Simulation summary

Task: estimate the VASP (PBEsol, Makov-Payne) result for Se-doped Al26Ga22N48.
Answer: (+/−) depth -0.617 eV and correlation energy U 1.32 eV